DFT results

| Crystal | Space group | System | expt. | Theory | Result |
|---|---|---|---|---|---|
| MoPt2-type VPt2 | - | - | - | DFT (PBEsol) | density of states N(E) averaged over approximately EF ± 0.2 eV 0.678 states/eV per atom; avg. Fermi velocity vF 4.690 10⁵ m/s; direction-averaged Drude plasma frequency 5.722 eV; direction-averaged ρλ 8.329 10⁻¹⁶ Ω m² |
| CoPtNi | Imm2 | uniaxial strain ∥ [100]: +1.5% | - | DFT-LDA | density of states N(E) averaged over approximately EF ± 0.2 eV 1.025 states/eV per atom; avg. Fermi velocity vF 3.032 10⁵ m/s; DOS spin polarization near EF -55.97 %; largest single-site spin moment (m_max) 1.778 μ_B |
| PtNi3Ge2Si2 | Pm | uniaxial strain ∥ [001]: +2% | - | DFT (PBEsol) | density of states N(E) averaged over approximately EF ± 0.2 eV 0.324 states/eV per atom; energy difference ΔE with respect to the unstrained lattice 2.038 meV per atom; uniaxial stress σ (positive in tension) 2.550 GPa |
| alpha-NiS | P63/mmc | - | - | DFT (r2SCAN) | density of states N(E) averaged over approximately EF ± 0.2 eV 0.624 states/eV per atom; avg. Fermi velocity vF 3.487 10⁵ m/s |
| ZrNbCN | P4/mmm | -1.5% strain along [001], no Poisson relaxation | - | DFT (PBEsol) | density of states N(E) averaged over approximately EF ± 0.2 eV 0.352 states/eV per atom; avg. Fermi velocity vF 7.962 10⁵ m/s; energy difference ΔE with respect to the unstrained lattice 6.194 meV per atom; uniaxial stress σ (positive in tension) -11.39 GPa |
| TaCr3VN5 | Cm | uniaxial strain ∥ [010]: +3.6% | - | DFT (PBEsol) | density of states N(E) averaged over approximately EF ± 0.2 eV 0.733 states/eV per atom; energy difference ΔE with respect to the unstrained lattice 18.60 meV per atom; uniaxial stress σ (positive in tension) 18.82 GPa |
| Pb2NbZrO6 | Fm-3m | +1.5% uniaxial strain along [110], other dimensions held | - | DFT (PBE) | density of states N(E) averaged over approximately EF ± 0.2 eV 0.391 states/eV per atom; energy difference ΔE with respect to the unstrained lattice 1.840 meV per atom; uniaxial stress σ (positive in tension) 2.656 GPa |
| Hf3ZrN4 | Cmmm | - | - | WC | density of states N(E) averaged over approximately EF ± 0.2 eV 0.315 states/eV per atom |
| HfCoNiSi2 | I-4m2 | - | - | DFT (r2SCAN) | density of states N(E) averaged over approximately EF ± 0.2 eV 0.391 states/eV per atom; DOS spin polarization near EF 2.62 %; largest single-site spin moment (m_max) 0.925 μ_B |
| CoAuSi4 | R-3m | biaxial ε∥ = -0.8%, (10-10) plane | - | DFT (PBE) | density of states N(E) averaged over approximately EF ± 0.2 eV 0.349 states/eV per atom; energy difference ΔE with respect to the unstrained lattice 1.187 meV per atom; mean in-plane stress σ∥ (positive = tensile) -1.603 GPa |
| SnSi6C3 | Cm | - | - | GFN1-xTB (tight binding) | density of states N(E) averaged over approximately EF ± 0.2 eV 0.314 states/eV per atom |
| Hf2Ni | I4/mcm | - | - | DFT (r2SCAN) | density of states N(E) averaged over approximately EF ± 0.2 eV 0.832 states/eV per atom |
| TiBiAl2O6 | P4/mmm | - | - | DFT-LDA | density of states N(E) averaged over approximately EF ± 0.2 eV 0.352 states/eV per atom; DOS spin polarization near EF 96.04 %; largest single-site spin moment (m_max) 0.936 μ_B |
| BaCuP | P63/mmc | - | - | DFT (r2SCAN) | density of states N(E) averaged over approximately EF ± 0.2 eV 0.165 states/eV per atom |
| NaCl-type tin monoarsenide | - | - | - | WC | density of states N(E) averaged over approximately EF ± 0.2 eV 0.343 states/eV per atom; avg. Fermi velocity vF 14.07 10⁵ m/s |
| ZrTiSi2 | Pmc21 | +2% uniaxial strain along [100] | - | DFT (r2SCAN) | density of states N(E) averaged over approximately EF ± 0.2 eV 0.242 states/eV per atom |
| cobalt metal | Fd-3m | - | Co (P63/mmc): Young's modulus 211 GPa (in tension); Co (ε, hexagonal, P63/mmc): shear modulus 76 GPa | DFT (r2SCAN) | density of states N(E) averaged over approximately EF ± 0.2 eV 0.782 states/eV per atom; DOS spin polarization near EF -68.45 %; Voigt–Reuss–Hill shear modulus 94.73 GPa; aggregate Young's modulus Y (VRH) 246.2 GPa; elastic stiffness constant C11 300.0 GPa; elastic stiffness constant C12 157.3 GPa |
| PdPtNi6 | P4/mmm | - | - | DFT (PBEsol) | density of states N(E) averaged over approximately EF ± 0.2 eV 1.554 states/eV per atom; DOS spin polarization near EF -72.22 %; largest single-site spin moment (m_max) 0.790 μ_B |
| TaSiC2 | P3m1 | - | - | DFT (r2SCAN) | density of states N(E) averaged over approximately EF ± 0.2 eV 0.187 states/eV per atom |
| Mg2MnB6 | C2/m | - | - | DFT (PBE) | density of states N(E) averaged over approximately EF ± 0.2 eV 0.300 states/eV per atom; DOS spin polarization near EF 0.08 %; largest single-site spin moment (m_max) 2.722 μ_B |
| HfVN2 | P-6m2 | - | - | WC | density of states N(E) averaged over approximately EF ± 0.2 eV 0.436 states/eV per atom; avg. Fermi velocity vF 3.324 10⁵ m/s |
| LuCdSn | F-43m | - | - | rSCAN | density of states N(E) averaged over approximately EF ± 0.2 eV 0.587 states/eV per atom; avg. Fermi velocity vF 6.404 10⁵ m/s |
| Pb2Ge | Fm-3m | - | - | DFT (r2SCAN) | density of states N(E) averaged over approximately EF ± 0.2 eV 0.289 states/eV per atom; avg. Fermi velocity vF 7.753 10⁵ m/s |
| ReSSe | P-6m2 | - | - | r²SCAN+rVV10 | density of states N(E) averaged over approximately EF ± 0.2 eV 0.804 states/eV per atom |